Computed values

r²SCAN run on threefold-coordinated Ga atom with one dangling bond and three N neighbours, near the interface between SiO₂ and the polar faces of GaN, 0.7 Å into the GaN from interface 1, the Ga face, (0001), of GaN against SiO2, total charge 0, reaction: among the atoms of Ga• + H2S, a step that breaks Ga-O, Ga-O and S-H and forms Ga-H and Ga-S (remark: one path at one site in one model; not checked against measurements) finished: energy of the initial state relative to the neutral dangling bond alone and H2S in the gas = 0.61 eV, energy of the final state relative to the neutral dangling bond alone and H2S in the gas = -0.53 eV